- GeSbTe3 [#12]: PBEsol average distance between Sb and its 6 nearest neighbours 3.058 Å
- Y6P2SbAs3 [#8]: r²SCAN average distance between Sb and its 6 nearest neighbours 3.022 Å, average distance between As and its 6 nearest neighbours 2.922 Å
- Bi2Sb2STe5 [#10]: r²SCAN+D3(BJ) average distance between Sb and its 6 nearest neighbours 3.012 Å
- Ga4Al2P4SbAs [#65]: r²SCAN average distance between Sb and its 6 nearest neighbours 2.704 Å
- Sc3BiSbTe [#5]: r²SCAN average distance between Sb and its 6 nearest neighbours 2.929 Å, average distance between Bi and its 6 nearest neighbours 2.977 Å
- Sb2WO6 [#12]: PBEsol average distance between Sb and its 6 nearest neighbours 2.368 Å
- Sb2SSeTe [#12]: r²SCAN+D3(BJ) average distance between Sb and its 6 nearest neighbours 2.885 Å
- BiSbSeTe2 [#10]: HSE06+D3 average distance between Sb and its 6 nearest neighbours 2.997 Å, average distance between Bi and its 6 nearest neighbours 3.040 Å
- Y6AsBi4Sb [C2]: r²SCAN average distance between Sb and its 6 nearest neighbours 3.119 Å, average distance between Bi and its 6 nearest neighbours 3.140 Å